Computed values

HSE06 predicts that SrCu3O4 in Cmmm has a magnetic moment per atom of 0.0 μB per atom.